{"formula": "Al6Pd4Ca", "sg": "No. 187", "xc": "r2SCAN", "lattice parameter a [Å]": 7.228, "lattice constant c [Å]": 4.077}
{"formula": "Ni9Y2Mg", "sg": "No. 160", "xc": "vdW-DF-cx", "average DOS within approximately ±0.4 eV of the Fermi level [states/eV per atom]": 1.085, "spin polarization ratio near the Fermi energy [%]": -1.24, "largest single-site spin moment (m_max) [μB]": 0.018}
{"formula": "Ga4FeSr", "sg": "No. 51", "case": "Si-on-Ga substitution (4-fold site), 1 in 16", "xc": "PBEsol+DMFT", "maximum dynamically screened moment of a d shell in the paramagnetic state [μB]": 0.777, "largest instantaneous d-shell moment m_inst [μB]": 1.861}
{"formula": "BiHgCsF6 (11-20) surface", "sg": "No. 149", "case": "6.2 Å film", "xc": "PBEsol", "electron affinity [eV]": 3.31}
{"formula": "In2Se (indium(I) selenide)", "sg": "No. 11", "xc": "PBEsol", "lattice parameter a [Å]": 4.065, "b-axis lattice constant [Å]": 6.008, "lattice constant c [Å]": 6.679, "calculated density [g/cm3]": 6.596, "mean nearest-neighbour distance [Å]": 2.863, "average distance d_avg from Se to the 6 nearest atoms [Å]": 2.913, "measured": "In2Se (phase not stated): density 6.17 g/cm³"}
{"formula": "KB2TaO6", "sg": "No. 31", "case": "N-on-O substitution (site 2 of 4), 1 in 24", "xc": "PBEsol", "total magnetization of the cell [μB]": 1, "largest single-site spin moment (m_max) [μB]": 0.620}
{"formula": "InZn3CuS5", "sg": "No. 1", "case": "Ga-on-Zn substitution (site 6 of 6), 1 in 12", "xc": "HSE06", "calculated widest band gap in the vicinity of the Fermi level [eV]": 1.926, "calculated energy gap between occupied and unoccupied states [eV]": 0.000}
{"formula": "Al2GaP3 (1 1 0) surface", "sg": "No. 20", "case": "5.2 Å film", "xc": "PBEsol", "surface energy γ [J m⁻²]": 1.07}
{"formula": "NiTaSi", "sg": "No. 189", "xc": "SevenNet-l3i5 (machine-learned potential)", "arithmetic mean of the Voigt and Reuss shear moduli [GPa]": 63.11, "isotropic Young's modulus in the Voigt–Reuss–Hill (VRH) scheme [GPa]": 171.4, "second-order elastic constant C11 [GPa]": 260.4, "second-order elastic constant C12 [GPa]": 149.2, "second-order elastic constant C13 [GPa]": 183.8, "second-order elastic constant C33 [GPa]": 267.7}
{"formula": "ordered Ba0.75Sr0.25Po", "sg": "No. 221", "xc": "PBEsol+D3", "polycrystalline longitudinal sound velocity [km s⁻¹]": 2.951, "S-wave velocity of the polycrystalline material [km s⁻¹]": 1.655, "θ_D from elastic constants [K]": 158.1}
{"formula": "NbTi2Se6", "sg": "C2/m", "xc": "optB88-vdW", "calculated E_g [eV]": 0.00}
{"formula": "ZnCu5Pt2", "sg": "No. 55", "case": "neutral Zn-on-Cu antisite defect (site 3 of 3), 32-atom cell", "xc": "r2SCAN", "mean outward relaxation of the nearest neighbours around the defect [Å]": 0.013, "max. displacement of host atoms [Å]": 0.050}
{"formula": "Li2IrI6", "sg": "P-31m", "xc": "LAK", "remark": "doubtful: it includes the strain energy of another functional's geometry", "ΔH_f [eV atom⁻¹]": -0.82}
{"formula": "MgFr2H4", "sg": "No. 139", "case": "neutral Mg vacancy, 63-atom cell", "xc": "SCAN+rVV10", "remark": "doubtful: the cell's symmetry or starting geometry may have kept it from a lower structure", "total magnetization of the cell [μB]": 2, "largest single-site spin moment (m_max) [μB]": 0.132}
{"formula": "AlGa2P2Sb (0 1 0) surface", "sg": "No. 8", "case": "6.0 Å film", "xc": "HSE06", "surface energy γ [J m⁻²]": 0.77}
{"formula": "Ni3VSe4", "sg": "No. 215", "case": "Pt-on-Ni substitution, 1 in 12", "xc": "HSE06", "remark": "doubtful: the cells may differ in a second way, such as a distortion that only some of them made, so their differences needn't come from the stated change", "average DOS within approximately ±0.4 eV of the Fermi level [states/eV per atom]": 0.479}
{"formula": "CaLa2O2", "sg": "I4/mmm", "case": "(100) surface, 8.2 Å film", "xc": "PBEsol", "surface energy γ [J m⁻²]": 0.59}
{"formula": "TaSi2 (tantalum disilicide)", "sg": "No. 151", "case": "Ge-on-Ta substitution, 1 in 9", "xc": "HSE06", "remark": "doubtful: the average over energy may be far from the value at the Fermi level itself, and can even change the other way", "average DOS within approximately ±0.4 eV of the Fermi level [states/eV per atom]": 0.236}
{"formula": "Sr2Al3Sn", "sg": "R-3m", "case": "Si substituting for Al, 1 in 12", "xc": "HSE06", "average DOS within approximately ±0.4 eV of the Fermi level [states/eV per atom]": 0.324}
{"formula": "VRh3", "sg": "Pm-3m", "xc": "LDA", "remark": "doubtful: it includes the strain energy of another functional's geometry", "ΔH_f [eV atom⁻¹]": -0.38}
{"formula": "ordered Hf0.75Zr0.25Co", "sg": "No. 166", "case": "neutral Co-on-Zr antisite defect, 32-atom cell, from the pure elements", "xc": "PET-OMat-S (machine-learned potential)", "formation enthalpy [eV]": 1.13}
{"formula": "Rh3Al4", "sg": "R-3m", "case": "(0001) surface, 13.4 Å film", "xc": "r2SCAN", "mean nearest-neighbour distance [Å]": 2.500, "slab thickness between the outermost nuclei [Å]": 11.68, "closest atom–atom distance [Å]": 2.490}
{"formula": "Ga2Ti6C", "sg": "No. 225", "case": "Zn-on-Ga substitution, 1 in 8", "xc": "r2SCAN", "average DOS within approximately ±0.4 eV of the Fermi level [states/eV per atom]": 0.885, "spin polarization ratio near the Fermi energy [%]": -8.57, "total magnetization of the cell [μB]": 13.24, "largest single-site spin moment (m_max) [μB]": 0.338}
{"formula": "Ga4Pd3IrY2", "sg": "No. 115", "case": "Al-on-Ga substitution (site 2 of 3), 1 in 12", "xc": "r2SCAN", "lattice parameter a [Å]": 4.169, "lattice constant c [Å]": 10.44, "mean distance between the dopant and its 4 nearest neighbours [Å]": 2.504, "volumetric strain based on volume per atom [%]": 0.007}